First-principles data

GGA-PBE gives CuO (P4_2/mmc) (uniaxial [110] strain of -2%) an average strain perpendicular to the loading direction of 0.896 %.

GGA-PBEsol gives LiAgGa2O4 (P3m1) (uniaxial [0001] strain of +1.2%) an average strain perpendicular to the loading direction of -0.301 %.